{"compound": "NaTiSe2", "space_group": "I-4m2", "method": "SCAN+rVV10", "net magnetic moment μ [μ_B/atom]": 0.25}
{"compound": "KMnO2", "space_group": "P2/c", "method": "hybrid DFT (HSE06)", "net magnetic moment μ [μ_B/atom]": 0.00}